{"formula": "amorphous 1:1:4 indium-gallium-zinc oxide", "case": "O atom (of a hydroxyl; neighbours Ga at 1.92 Å (which has 5 O), Zn at 2.00 Å (4 O), In at 2.35 Å (6 O); H at 1.008 Å; 1.01 Å from the defect) at interstitial H (charge +1; as a hydroxyl; nearest metals Zn at 2.4 Å, Ga at 2.4 Å, Zn at 2.6 Å, In at 2.7 Å and Ga at 2.8 Å)", "xc": "LAK with a full core hole on r2SCAN geometries", "remark": "such values missed their lab check; a learned potential made the glass; includes a lasting rearrangement of the glass", "ΔE_onset (O K-edge XAS, relative to the same atom without the defect) [eV]": 2.02, "centre-of-gravity shift of the O K-edge absorption spectrum with respect to the same atom in the defect-free cell [eV]": 0.94}
{"formula": "amorphous 1:2:1 indium-gallium-zinc oxide", "case": "O atom (neighbours Ga at 1.85 Å (which has 4 O), Ga at 1.95 Å (4 O), Ga at 1.97 Å (4 O); 2.09 Å from the defect) at an O vacancy (charge +2; the missing O was bonded to 2 Ga and 1 Zn; nearest metals Ga at 1.9 Å, Zn at 2.3 Å, Ga at 2.6 Å, Zn at 3.2 Å and Zn at 3.2 Å)", "xc": "r2SCAN with half a core hole", "remark": "such values missed their lab check; a learned potential made the glass", "ΔE_onset (O K-edge XAS, relative to the same atom without the defect) [eV]": -0.59, "centre-of-gravity shift of the O K-edge absorption spectrum with respect to the same atom in the defect-free cell [eV]": -0.27}
{"formula": "amorphous In-Zn oxide (In:Zn = 1:3)", "case": "O atom (of a hydroxyl; neighbours Zn at 2.06 Å (which has 4 O), In at 2.16 Å (5 O), In at 2.30 Å (6 O); H at 1.019 Å; 1.02 Å from the defect) at interstitial H (charge +1; as a hydroxyl; nearest metals Zn at 2.3 Å, Zn at 2.4 Å, In at 2.6 Å, In at 2.8 Å and In at 2.9 Å)", "xc": "LAK with a full core hole on r2SCAN geometries", "remark": "such values missed their lab check; a learned potential made the glass", "ΔE_onset (O K-edge XAS, relative to the same atom without the defect) [eV]": 1.78, "centre-of-gravity shift of the O K-edge absorption spectrum with respect to the same atom in the defect-free cell [eV]": 1.30}
{"formula": "indium zinc oxide (amorphous, 1 In per 1 Zn)", "case": "O atom (neighbours Zn at 1.90 Å (which has 4 O), Zn at 1.97 Å (4 O), Zn at 2.01 Å (4 O), In at 2.07 Å (5 O); 2.3 Å from the defect) at an O vacancy (charge +2; the missing O was bonded to 2 In and 2 Zn; nearest metals In at 2.2 Å, Zn at 2.3 Å, Zn at 2.5 Å, In at 2.7 Å and Zn at 2.9 Å)", "xc": "r2SCAN with half a core hole", "remark": "such values missed their lab check; a learned potential made the glass; includes a lasting rearrangement of the glass", "ΔE_onset (O K-edge XAS, relative to the same atom without the defect) [eV]": 0.54, "centre-of-gravity shift of the O K-edge absorption spectrum with respect to the same atom in the defect-free cell [eV]": -0.05}
{"formula": "indium gallium oxide (amorphous, 1 In per 1 Ga)", "case": "O atom (of a hydroxyl; neighbours Ga at 1.88 Å (which has 4 O), In at 2.12 Å (6 O); H at 0.994 Å; 0.99 Å from the defect) at interstitial H (charge +1; as a hydroxyl; nearest metals Ga at 2.5 Å, In at 2.7 Å, In at 2.7 Å, Ga at 2.8 Å and In at 3.1 Å)", "xc": "r2SCAN with a full core hole", "remark": "such values missed their lab check; a learned potential made the glass", "ΔE_onset (O K-edge XAS, relative to the same atom without the defect) [eV]": 1.79, "centre-of-gravity shift of the O K-edge absorption spectrum with respect to the same atom in the defect-free cell [eV]": 1.19}
{"formula": "amorphous 3:2:1 indium-gallium-zinc oxide", "case": "O atom (of those within 4 Å) whose 1s level changes most at an O vacancy (charge +2)", "xc": "r2SCAN with a full core hole", "remark": "such values missed their lab check; a learned potential made the glass; some sites aren't minima in HSE06; some sites include a lasting rearrangement of the glass", "average defect-induced shift in the oxygen K-edge absorption onset over 36 sites, each referenced to the same atom without the defect [eV]": -0.20, "O K-edge XANES onset shift vs. the same atom without the defect (min of 36 sites) [eV]": -1.77, "ΔE_onset (O K-edge XAS, same atom with defect minus without, max over 36 sites) [eV]": 0.84, "SD (1σ) of the shift in O K-edge XANES onset energy over 36 sites [eV]": 0.52, "O K-edge onset shift relative to the same atom without the defect, averaged over the 4 sites bonded to 2 In and 1 Ga [eV]": -0.31, "per-atom defect-induced shift of the O K-edge onset, averaged over the 5 O sites coordinated by 2 In, 1 Ga and 1 Zn [eV]": 0.01}
{"formula": "amorphous 2:1:2 indium-gallium-zinc oxide", "case": "O atom (of a hydroxyl; neighbours Zn at 2.03 Å (which has 4 O), In at 2.15 Å (6 O), In at 2.29 Å (6 O); H at 1.011 Å; 1.01 Å from the defect) at interstitial H (charge +1; as a hydroxyl; nearest metals In at 2.6 Å, Zn at 2.7 Å, In at 2.7 Å, Ga at 2.7 Å and In at 3.0 Å)", "xc": "r2SCAN with a full core hole", "remark": "such values missed their lab check; a learned potential made the glass", "ΔE_onset (O K-edge XAS, relative to the same atom without the defect) [eV]": 2.01, "centre-of-gravity shift of the O K-edge absorption spectrum with respect to the same atom in the defect-free cell [eV]": 1.04}
{"formula": "indium zinc oxide (amorphous, 5 In per 1 Zn)", "case": "O atom (neighbours In at 1.99 Å (which has 4 O), In at 2.15 Å (5 O), In at 2.21 Å (5 O); 1.94 Å from the defect) at an O vacancy (charge +2; the missing O was bonded to 3 In; nearest metals In at 1.9 Å, In at 2.0 Å, In at 2.2 Å, In at 3.7 Å and In at 3.9 Å)", "xc": "r2SCAN with a full core hole", "remark": "such values missed their lab check; a learned potential made the glass", "ΔE_onset (O K-edge XAS, relative to the same atom without the defect) [eV]": -1.05, "centre-of-gravity shift of the O K-edge absorption spectrum with respect to the same atom in the defect-free cell [eV]": -0.33}